When Pt (Fm-3m) (-1.5% biaxial strain in the (001) plane) is calculated with rev-vdW-DF2, the electronic DOS in a window of about ±0.2 eV centered on the Fermi energy is 1.810 states/eV per atom, the Fermi velocity averaged over the Fermi surface is 4.175 10⁵ m/s, the ΔE vs. the undeformed cell is 5.046 meV atom⁻¹ and the average of the two in-plane principal stresses (tension taken as positive) is -4.005 GPa.

When Sn2Co3Pd3 (R-3m, no. 166) is calculated with DFT (PBEsol), the electronic DOS in a window of about ±0.2 eV centered on the Fermi energy is 1.202 states/eV per atom, the spin polarization ratio near the Fermi energy is -65.11 % and the highest spin magnetic moment among all atomic sites is 1.761 Bohr magnetons.

When SnZnTi2 (Pmmm, no. 47) (under 6 GPa) is calculated with DFT (PBE), the electronic DOS in a window of about ±0.2 eV centered on the Fermi energy is 0.721 states/eV per atom and the Fermi velocity averaged over the Fermi surface is 3.352 10⁵ m/s.

When VBiPb2O6 (P4/mmm, no. 123) is calculated with r2SCAN meta-GGA (remark: not the ground state), the electronic DOS in a window of about ±0.2 eV centered on the Fermi energy is 0.080 states/eV per atom, the spin polarization ratio near the Fermi energy is 43.18 % and the highest spin magnetic moment among all atomic sites is 1.020 Bohr magnetons.

We ran RPBE on FeMn3P4 (Pm, no. 6) and found that its electronic DOS in a window of about ±0.2 eV centered on the Fermi energy is 0.581 states/eV per atom, its spin polarization ratio near the Fermi energy is -54.09 % and its highest spin magnetic moment among all atomic sites is 1.610 Bohr magnetons.

When NbHfIn2Si2 (P-3m1, no. 164) is calculated with PW91, the electronic DOS in a window of about ±0.2 eV centered on the Fermi energy is 0.397 states/eV per atom.

We ran PW91 on ReSSe (P-6m2, no. 187) and found that its electronic DOS in a window of about ±0.2 eV centered on the Fermi energy is 0.844 states/eV per atom.

We ran r2SCAN meta-GGA on PtMoSe4 (P-6m2, no. 187) and found that its electronic DOS in a window of about ±0.2 eV centered on the Fermi energy is 0.509 states/eV per atom.

We ran rSCAN on WC-type NbN (under 3 GPa) and found that its electronic DOS in a window of about ±0.2 eV centered on the Fermi energy is 0.088 states/eV per atom.

When Ni2H (R-3m, no. 166) (+1% axial strain in the [0001] direction) is calculated with DFT-LDA, the electronic DOS in a window of about ±0.2 eV centered on the Fermi energy is 1.184 states/eV per atom, the Fermi velocity averaged over the Fermi surface is 2.127 10⁵ m/s, the spin polarization ratio near the Fermi energy is -43.14 % and the highest spin magnetic moment among all atomic sites is 0.186 Bohr magnetons.

We ran DFT (PBE) on GaInNAs (R3m, no. 160) ((0001)-plane biaxial strain: +2.4%, cell clamped out of plane) and found that its electronic DOS in a window of about ±0.2 eV centered on the Fermi energy is 0.276 states/eV per atom, its ΔE vs. the undeformed cell is 8.514 meV atom⁻¹ and its average of the two in-plane principal stresses (tension taken as positive) is 2.808 GPa.

We ran DFT (PBE) on MoNbZr2C4 (R3m, no. 160) and found that its electronic DOS in a window of about ±0.2 eV centered on the Fermi energy is 0.345 states/eV per atom.

We ran PBE+D3(BJ) on bcc Na and found that its electronic DOS in a window of about ±0.2 eV centered on the Fermi energy is 0.440 states/eV per atom, its Fermi velocity averaged over the Fermi surface is 10.82 10⁵ m/s, its Drude ħω_p (rms average over x, y and z) is 6.265 eV and its orientation-averaged ρλ product is 13.24 10⁻¹⁶ Ω m². Experiment gives Na (Im-3m) a plasma energy of 5.91 eV (from optical plasma edge, core polarisation neglected).

When Ni2Ir3Fe (P3m1, no. 156) is calculated with DFT (PBEsol), the electronic DOS in a window of about ±0.2 eV centered on the Fermi energy is 1.466 states/eV per atom.

We ran DFT-LDA on CoNi2Sn6 (I4/mmm) (-1.6% biaxial strain in the (001) plane) and found that its electronic DOS in a window of about ±0.2 eV centered on the Fermi energy is 0.376 states/eV per atom, its ΔE vs. the undeformed cell is 6.089 meV atom⁻¹ and its average of the two in-plane principal stresses (tension taken as positive) is -3.316 GPa.

We ran WC on Pb2SnGe (P-4m2) and found that its electronic DOS in a window of about ±0.2 eV centered on the Fermi energy is 0.199 states/eV per atom and its Fermi velocity averaged over the Fermi surface is 6.872 10⁵ m/s.